Within HSE06 on r²SCAN geometries, a Ga atom (bonded to 4 O at 1.87 to 1.93 Å) in amorphous InGaZnO4 (cooled at 270 K/ps) (defect-free, quenched sample 8) (remark: such values missed their lab check; a learned potential made the glass) is found to have a C_Q(⁷¹Ga) of -24.9 MHz.